Simulation summary

With LC-ωPBE-D3(BJ)/SMD//B3LYP-D4 with no outer waters, we obtain for the aqueous half-reaction [WOF₃(OH)(H₂O)] + H⁺ + e⁻ ⇌ [WOF₃(H₂O)₂] (remark: the same calculation in ωB97M-V/SMD missed its lab check; the method's mean absolute error on like measurements is 0.44 V) a standard reduction potential vs. SHE of -0.18 V.

Calculations on the aqueous half-reaction [TiF3(OH)2]⁻ + H2O + H⁺ + e⁻ ⇌ [TiF3(OH)(H2O)2]⁻ with r2SCAN-D4/SMD//B3LYP-D4 with 12 explicit outer waters (remark: the method's mean absolute error on like measurements is 0.30 V) yield a standard reduction potential vs. SHE of -0.56 V.